DFT results

HNMe2 adsorbed on Ge(110), with one H on each top Ge atom, coverage 0.74 per nm², intact
functional: rev-vdW-DF2//r²SCAN+rVV10
remark: not checked against measurements
adsorption energy, defined as E(adsorbate/surface) − E(surface) − E(free adsorbate): -0.31 eV

2H-MoS2, B_Mo center, in the growth that favours it most, with chemical potentials relative to the elements of -0.75 eV for B and -2.38 eV for Mo
functional: r²SCAN+rVV10 with HSE06 band edges
remark: not checked against measurements
defect formation energy at the valence band maximum (q = 0): 3.74 eV